Calculations on N substituting for O near the a-SiO2/a-InGaZnO4 interface (1.3 Å deep in the a-SiO2 layer measured from interface 1, bonded to 2 Si and 1 Zn) with HSE06 (remark: one site in one model; this method missed its lab check) yield a (+1/0) charge transition level above the VBM of amorphous InGaZnO4 of 0.97 eV, a conduction band minimum of amorphous InGaZnO4 minus the (+1/0) charge transition level of 1.66 eV, a (+1/0) charge transition level above the VBM of amorphous SiO2 of 1.43 eV, a conduction band minimum of amorphous SiO2 minus the (+1/0) charge transition level of 6.04 eV, a (0/-1) charge transition level above the VBM of amorphous InGaZnO4 of 1.91 eV and a conduction band minimum of amorphous InGaZnO4 minus the (0/-1) charge transition level of 0.71 eV. With HSE06, we obtain for C on O's site with added H near the interface of amorphous HfO2 on amorphous InGaZnO4 (3.7 Å into the amorphous InGaZnO4 from interface 2) (remark: one site in one model; a metastable level; the glass itself may hold the carrier; includes a wider rearrangement of the stack; this method missed its lab check) a (+4/+3) charge transition level above the VBM of amorphous InGaZnO4 of 1.66 eV. With HISS, we obtain for an O vacancy plus added NH near the interface between amorphous Al2O3 and the amorphous InGaZnO4 beneath it (z = 1.5 Å into amorphous InGaZnO4, with z = 0 at interface 1) (remark: one site in one model; the passivant doesn't stay bonded at the defect; includes a wider rearrangement of the stack; an unsure charge correction; the same calculation in HSE06 missed its lab check) a (+6/+5) charge transition level above the VBM of amorphous InGaZnO4 of 1.86 eV and a (+5/+2) charge transition level above the VBM of amorphous InGaZnO4 of 2.26 eV.